First-principles data

We ran LAK on r2SCAN geometries on an O atom (bonded to 3 Ga; 3.00 Å from the defect) at an O vacancy (charge 0; the missing O was bonded to 2 Ga and 1 Zn; nearest metals Ga at 1.5 Å, Ga at 1.6 Å, Zn at 2.3 Å, Zn at 3.3 Å and Ga at 3.6 Å) in amorphous oxide of Ga and Zn in the atomic ratio 1:1 (remark: such values missed their lab check; a learned potential made the glass) and found that its ¹⁷O quadrupole coupling C_Q (eQV_zz/h) is 5.49 MHz. When an O atom (bonded to 2 In and 1 Ga; 3.84 Å from the defect) at an O vacancy (charge 0; the missing O was bonded to 2 Ga; nearest metals Ga at 1.6 Å, Ga at 1.7 Å, Ga at 2.6 Å, In at 3.3 Å and In at 3.5 Å) in amorphous oxide of In and Ga in the atomic ratio 1:2 is calculated with DFT-r2SCAN (remark: such values missed their lab check; a learned potential made the glass), the ¹⁷O quadrupole coupling C_Q (eQV_zz/h) is 5.31 MHz and the EFG asymmetry parameter η is 0.03. We ran DFT-r2SCAN on an O atom (bonded to 1 In, 1 Ga and 1 Zn; 3.52 Å from the defect) at interstitial H (charge +1; as a hydroxyl; nearest metals Ga at 2.4 Å, Ga at 2.5 Å, In at 2.6 Å, Ga at 2.7 Å and In at 3.0 Å) in amorphous In-Ga-Zn oxide (In:Ga:Zn = 1:2:1) (remark: such values missed their lab check; a learned potential made the glass) and found that its ¹⁷O quadrupole coupling C_Q (eQV_zz/h) is 5.45 MHz and its EFG asymmetry parameter η is 0.64. We ran DFT-r2SCAN on an O atom (bonded to 3 Ga; 3.03 Å from the defect) at interstitial H (charge -1; as a hydroxyl; nearest metals Ga at 2.4 Å, Ga at 2.5 Å, Ga at 2.6 Å, Ga at 2.8 Å and Zn at 3.0 Å) in amorphous Ga-Zn oxide (Ga:Zn = 2:1) (remark: such values missed their lab check; a learned potential made the glass; metals trap two of the electrons; includes a lasting rearrangement of the glass) and found that its ¹⁷O quadrupole coupling C_Q (eQV_zz/h) is 5.85 MHz and its EFG asymmetry parameter η is 0.18. When an O atom (bonded to 2 In and 2 Zn; 2.71 Å from the defect) at an O vacancy with one H 3.7 Å away (charge +1; as H on metal; the missing O was bonded to 3 In and 2 Zn; the metals nearest to the vacant site are Zn at 2.2 Å, In at 2.2 Å, In at 2.3 Å, In at 2.5 Å and Zn at 2.5 Å) in amorphous In-Ga-Zn oxide (In:Ga:Zn = 2:1:3) is calculated with LAK on r2SCAN geometries (remark: such values missed their lab check; a learned potential made the glass), the ¹⁷O quadrupole coupling C_Q (eQV_zz/h) is 2.33 MHz. We ran DFT-r2SCAN on an O atom (of a hydroxyl; neighbours Ga at 1.83 Å (which has 4 O), In at 2.16 Å (6 O), In at 2.26 Å (7 O); H at 1.110 Å; 1.11 Å from the defect) at interstitial H (charge +1; as a hydroxyl; nearest metals Ga at 2.4 Å, Ga at 2.5 Å, In at 2.6 Å, In at 2.6 Å and In at 2.7 Å) in amorphous oxide of In and Ga in the atomic ratio 1:1 (remark: such values missed their lab check; a learned potential made the glass) and found that its ¹⁷O quadrupole coupling C_Q (eQV_zz/h) is -1.91 MHz and its EFG asymmetry parameter η is 0.61. When an O atom (bonded to 2 Ga and 1 Zn; 3.65 Å from the defect) at interstitial H (charge +1; as a hydroxyl; nearest metals Ga at 2.4 Å, Zn at 2.5 Å, In at 2.6 Å, In at 2.8 Å and Zn at 3.4 Å) in amorphous InGaZnO_x (In/Ga/Zn molar ratio 1/4/1) is calculated with LAK on r2SCAN geometries (remark: such values missed their lab check; a learned potential made the glass), the ¹⁷O quadrupole coupling C_Q (eQV_zz/h) is 5.44 MHz. We ran HSE06 on r2SCAN geometries on an O atom (bonded to 1 In and 3 Zn; 2.62 Å from the defect) at an O vacancy with one H 2.1 Å away (charge -1; as H on metal; the missing O was bonded to 2 Ga and 1 Zn; the metals nearest to the vacant site are Ga at 1.4 Å, Ga at 1.4 Å, Zn at 2.1 Å, In at 3.1 Å and Zn at 3.1 Å) in amorphous In-Ga-Zn oxide (In:Ga:Zn = 1:1:2) (remark: such values missed their lab check; a learned potential made the glass; metals trap two of the electrons, and in HSE06 such forms are almost never as stable as charge +1) and found that its ¹⁷O quadrupole coupling C_Q (eQV_zz/h) is 2.06 MHz. When an O atom (bonded to 4 Zn; 3.32 Å from the defect) at interstitial H (charge -1; as H on metal; nearest metals Zn at 1.6 Å, Zn at 1.8 Å, Ga at 2.5 Å, Zn at 3.1 Å and In at 3.2 Å) in amorphous InGaZnO_x (In/Ga/Zn molar ratio 1/3/6) is calculated with DFT-r2SCAN (remark: such values missed their lab check; a learned potential made the glass; usually not the lowest form at this charge), the ¹⁷O quadrupole coupling C_Q (eQV_zz/h) is 2.69 MHz and the EFG asymmetry parameter η is 0.64. We ran DFT-r2SCAN on an O atom (bonded to 2 Ga and 1 Zn at 1.82 to 1.96 Å) in amorphous InGaZnO_x (In/Ga/Zn molar ratio 1/3/2) (defect-free, melt-quenched sample 8) (remark: such values missed their lab check; a learned potential made the glass) and found that its ¹⁷O quadrupole coupling C_Q (eQV_zz/h) is 5.35 MHz and its EFG asymmetry parameter η is 0.30. We ran HSE06 on r2SCAN geometries on an O atom (bonded to 3 In and 1 Zn; 2.78 Å from the defect) at an O vacancy holding one H (charge +1; as H on metal; the missing O was bonded to 2 In and 2 Zn; nearest metals Zn at 2.0 Å, In at 2.2 Å, Zn at 2.3 Å, In at 2.4 Å and In at 2.8 Å) in amorphous In-Zn oxide (In:Zn = 1:5) (remark: such values missed their lab check; a learned potential made the glass) and found that its ¹⁷O quadrupole coupling C_Q (eQV_zz/h) is -2.26 MHz. When an O atom (bonded to 4 In at 2.10 to 2.34 Å) (the higher in coupling of 2 such) in amorphous In2O3 (defect-free, quenched sample 6) is calculated with DFT-r2SCAN (remark: such values missed their lab check; a learned potential made the glass), the ¹⁷O quadrupole coupling C_Q (eQV_zz/h) is 2.13 MHz and the EFG asymmetry parameter η is 0.76.